1. SrNi₃Ge₂(10-10) surface (P6₃/mmc, No. 194), film thickness 10.4 Å: PBEsol N(E) within ~0.2 eV of E_F 0.795 states/eV per atom
2. Ta5WMo6 (Immm), (001) surface, 6.8 Å film: HISS N(E) within ~0.2 eV of E_F 0.871 states/eV per atom
3. Sc3CoCu2 (Cmmm), (010) surface, 20.2 Å film: HSE06 N(E) within ~0.2 eV of E_F 0.521 states/eV per atom, spin polarisation near the Fermi level -1.23 %, largest atomic spin magnetic moment 1.562 Bohr magnetons
4. Ba₂Bi(100) surface (I4/mmm, No. 139), film thickness 7.8 Å: LDA N(E) within ~0.2 eV of E_F 0.684 states/eV per atom
5. RuCu₂Al₆(10-11) surface (P-3m1, No. 164), film thickness 9.9 Å: r2SCAN N(E) within ~0.2 eV of E_F 0.467 states/eV per atom
6. PdZn₅(110) surface (Amm2, No. 38), film thickness 5.8 Å: rev-vdW-DF2 (remark: doubtful) N(E) within ~0.2 eV of E_F 0.441 states/eV per atom
7. K₂VBr₆(111) surface (Fm-3m, No. 225), film thickness 11.7 Å: r2SCAN+D3(BJ)-ATM (remark: doubtful: the run may have ended in a false, metastable or unconverged electronic or spin state) N(E) within ~0.2 eV of E_F 0.528 states/eV per atom, spin polarisation near the Fermi level 99.80 %
8. V₂Ni₃(100) surface (Cmcm, No. 63), film thickness 6.3 Å: r2SCAN N(E) within ~0.2 eV of E_F 0.892 states/eV per atom, spin polarisation near the Fermi level 12.94 %, largest atomic spin magnetic moment 1.144 Bohr magnetons
9. InAlAsSb(100) surface (Pmmn, No. 59), film thickness 17.5 Å: GAM (remark: doubtful) N(E) within ~0.2 eV of E_F 0.371 states/eV per atom
10. TiPd₂In(10-10) surface (P6₃/mmc, No. 194), film thickness 7.6 Å: LDA N(E) within ~0.2 eV of E_F 0.724 states/eV per atom
11. TiNi2CuAl2 (Amm2): r2SCAN N(E) within ~0.2 eV of E_F 0.665 states/eV per atom
12. FeRh2Pt (I-4m2): vdW-DF-C09 N(E) within ~0.2 eV of E_F 1.191 states/eV per atom, average v_F 2.700 10⁵ m/s, spin polarisation near the Fermi level 0.93 %, largest atomic spin magnetic moment 3.059 Bohr magnetons
13. CaNiSi₃(100) surface (I4mm, No. 107), film thickness 4.0 Å: HSE06 (remark: doubtful) N(E) within ~0.2 eV of E_F 0.377 states/eV per atom
14. ZrNb3CN3 (P3m1), (11-20) surface, 6.1 Å film: MS-B86bl N(E) within ~0.2 eV of E_F 0.599 states/eV per atom
15. Zr₂Co₂Au(100) surface (P4/mbm, No. 127), film thickness 3.4 Å: r2SCAN N(E) within ~0.2 eV of E_F 0.747 states/eV per atom, spin polarisation near the Fermi level 4.70 %, largest atomic spin magnetic moment 1.431 Bohr magnetons
16. Ca₆ZnGa(100) surface (I4/mmm, No. 139), film thickness 13.1 Å: r2SCAN N(E) within ~0.2 eV of E_F 0.843 states/eV per atom